First-principles data

formula, symmetry, functional, harmonic mean of the directional hole effective masses [m₀], G_VRH [GPa], VRH-averaged elastic modulus E [GPa], elastic stiffness constant C11 [GPa], elastic stiffness constant C12 [GPa]
Ca3STe2, No. 194, DFT (PBEsol), 0.339, 25.28, 63.92, 76.04, 28.21